Simulation summary

TiOsP in P-62m, #189, structure optimized with r2SCAN; r2SCAN meta-GGA; resistivity–mean free path product for transport along a, constant-λ approximation: 27.5 ×10⁻¹⁶ Ω m²; resistivity–mean free path product for transport along c, constant-λ approximation: 8.01 ×10⁻¹⁶ Ω m²; ratio λ/⟨σ⟩ of mean free path to direction-averaged conductivity (constant λ): 15.2 ×10⁻¹⁶ Ω m²
rearranged, otherwise clean β-Ga₂O₃(010) slab with HF adsorbed at an areal density of 10.2 nm⁻², removal of one surface atom as GaF3(g), lateral cell area of 1.37 nm²; RPBE//r2SCAN+rVV10 (remark: not checked against measurements; a rebuilt layer, which a real surface needn't reach; an upper bound); ΔE_rem (minimum over sites found, any ligands supplied by the surface): 2.69 eV
the reaction SiHBr* → SiH* + Br* on Si-terminated hexagonal MoSi2(10-11); harmonic transition-state theory on r2SCAN+rVV10//rev-vdW-DF2 (remark: the same calculation in rev-vdW-DF2 missed its lab check on barriers; the surface itself rearranges); log10 of the backward rate constant in site⁻¹ s⁻¹ at 300 °C and unit coverages: 3.8
oxygen vacancy in amorphous In₂O₃, O site coordinated to 3 In, mean of 8 sites; HSE06 hybrid DFT (remark: a learned potential made the glass; probably too shallow; leaves out levels buried in the valence band; some of its traps are shallow in r2SCAN, and may ionise in a larger cell); occupied Kohn-Sham defect level with respect to the conduction band edge, charge 0: -0.74 eV
initially bare TiN(100), after replacing 5.6 N per nm² by O, 0.71 nm² cell; RPBE//r2SCAN+rVV10; surface work function: 2.27 eV; work function change upon surface modification: -0.36 eV
one absorbed water molecule (undissociated or split into a hydroxyl pair) in an amorphous oxide with cation ratio In:Ga:Zn = 3:2:1, at a site beside a void where it rests at charge 0 as two hydroxyls, with O bonded to Ga at 1.98 Å, In at 2.23 Å, In at 2.44 Å, and O bonded to Ga at 1.97 Å, In at 2.18 Å, Fermi level at the conduction band minimum, against water vapour; HSE06 hybrid DFT (remark: a learned potential made the glass; not checked against measurements, and a related check on crystals missed; without dispersion; one site in one model); defect formation energy, q = 0: -1.02 eV
one Pt atom on free-standing monolayer 1H-MoS2 with a 21.8° tilt boundary of pentagons and heptagons, with S-S bonds; HSE06+rVV10 on r2SCAN+rVV10 geometries (remark: the same calculation in r2SCAN+rVV10 missed its lab check); binding energy at the most stable site, relative to the free atom (positive = bound): 6.39 eV; energy of the transition state for crossing the sheet, with the free atom as zero: -4.25 eV; ΔE_min (ref. adatom on pristine sheet): -3.50 eV; transition-state energy of through-layer migration, adatom on the pristine layer as reference: -1.37 eV
otherwise H-covered Ge(001)-2×1, reaction SbH3(g) → SbH2* + H* (dissociative adsorption) at the two atoms of one dimer (bare Ge and bare Ge), 2.56 nm² cell; transition-state theory on HSE06-D3(BJ)//r2SCAN+rVV10 (remark: r2SCAN+rVV10 missed its lab check on barriers); log10 of the gas-surface reaction rate in s⁻¹ per free site at a reactant gas pressure of 1 Torr and 300 °C: 4.6; log10 of the gas-surface reaction rate in s⁻¹ per free site at a reactant gas pressure of 1 Torr and 400 °C: 4.2; log10 of the gas-surface reaction rate in s⁻¹ per free site at a reactant gas pressure of 1 Torr and 500 °C: 3.9; log10 of the rate coefficient in s⁻¹ for crossing the barrier out of the adsorbed state at 300 °C: 7.1; log10 of the rate coefficient in s⁻¹ for crossing the barrier out of the adsorbed state at 400 °C: 7.8; log10 of the rate coefficient in s⁻¹ for crossing the barrier out of the adsorbed state at 500 °C: 8.4
Si₀.₅Ge₀.₅(100) fully covered by OH–Si–Ge–H dimers, with the adsorbates on alternating sides of the row, etch step (*Ge)(*GeH)(*Si)Si(OH) + HF(g) → (*Ge)(*GeH)(*Si)SiF + H2O(g) (HF replacing OH), target Si bound before the step to O at 1.66 Å, another Si at 2.36 Å and two Ge neighbours at 2.40 and 2.47 Å, 1.66 Å bond severed, in-plane cell area 1.22 nm²; rev-vdW-DF2//r2SCAN+rVV10 (remark: r2SCAN+rVV10 missed its lab check on barriers; one random arrangement of the alloy); E_act (adsorbed reactants → TS): 1.05 eV; transition-state energy relative to the separated reactants: 0.38 eV; reverse barrier from the adsorbed products: 1.05 eV
gaseous Zr(MeCp)2, name: bis(methylcyclopentadienyl)zirconium; ωB97X-D3(BJ); Hirshfeld atomic charge of Zr: 0.27 e; Hirshfeld charge on each methylcyclopentadienyl ligand: -0.14 e; Hirshfeld Nα − Nβ for the Zr atom: 1.50; Hirshfeld spin population on each methylcyclopentadienyl ligand: 0.25
isolated neutral Cr–Y atom pair, lowest-energy state found, μ > 0 for Y(δ+) polarity; scalar-relativistic r2SCAN; dipole moment μ at an interatomic distance of 1.2 Å: 0.06 D; dipole moment μ at an interatomic distance of 1.3 Å: 0.21 D; dipole moment μ at an interatomic distance of 1.4 Å: 0.47 D; dipole moment μ at an interatomic distance of 1.5 Å: 0.85 D; dipole moment μ at an interatomic distance of 1.6 Å: 2.69 D; dipole moment μ at an interatomic distance of 1.8 Å: 2.80 D
InGaZnO₄ in a low-density amorphous state at 5.24 g/cm³, O atom (of a hydroxyl; neighbours In at 2.14 Å (which has 5 O), In at 2.16 Å (5 O), Zn at 2.26 Å (5 O); H at 0.984 Å; 0.98 Å from the defect) at interstitial H (charge +1; as a hydroxyl; nearest metals In at 2.6 Å, Zn at 2.6 Å, Ga at 2.7 Å, In at 2.8 Å and Zn at 2.8 Å), broadened by 1 eV, energy scale aligned to the experimental peak of ZnO; r2SCAN with a full core hole (remark: such values missed their lab check; a learned potential made the glass); E_onset (O K-edge, σ = 0.25 Mb): 533.55 eV; O K-edge XAS centroid (528–548 eV): 539.28 eV; X-ray absorption peak energy Ep (O K edge, 1st of 2 peaks): 535.4 eV; O K-edge XAS peak position (peak 2 of 2): 538.5 eV
non-crystalline In-Ga oxide of metal composition In:Ga = 1:5, O atom (bonded to 1 In and 2 Ga; to 2 In and 2 Ga without the defect; 3.30 Å from the defect) at interstitial H (charge +1; as a hydroxyl; nearest metals Ga at 2.4 Å, Ga at 2.6 Å, In at 2.7 Å, Ga at 2.9 Å and Ga at 3.6 Å); LAK on r2SCAN geometries (remark: such values missed their lab check; a learned potential made the glass; the sign means little, as η is near 1); ¹⁷O quadrupolar coupling constant C_Q: -3.30 MHz
VAl₃ (vanadium trialuminide) in I4/mmm, #139, (101) facet, outer planes as cut: Al/Al/Al/V at depths of 0.0/0.9/1.7/2.6 Å, axes: 3.8 × 3.8 × 8.3 Å; rev-vdW-DF2 (remark: not checked against measurements); workfunction: 4.73 eV
clean W(110) surface, surface W atom (bonded to H and 10 W, and to S of the adsorbate; 0.1 Å above the adsorbate-free surface's top heavy atom) beside reacted MeSH (split into CH3S (on W) and H (on W)), coverage 0.88 × 10¹⁴ cm⁻²; RPBE ΔSCF on r2SCAN+rVV10 geometries (remark: its lab check passed, but had no case like this; other products may be lower); W 4f7/2 core-level binding energy relative to EF (calibrated against one experimental peak): 31.33 eV; W 4f7/2 binding energy shift relative to the substrate peak: -0.06 eV
isolated slab with 6 metal-atom layers built from bulk ferroelectric Pca21 ZrO₂ in the (010) orientation, clean slab with relaxed in-plane lattice vectors, areas from the initial (as-cut) cell, polar axis along [001]; r2SCAN on r2SCAN+rVV10 geometries (remark: not checked against measurements); surface formation energy (mean of both faces): 1.84 J/m^2; total energy relative to the bulk m-phase (P21/c): 563.3 meV per cation; bulk energy of the parent phase with respect to monoclinic P21/c bulk: 50.0 meV per cation; absolute difference in E_vac between the top and bottom surfaces: 0.00 eV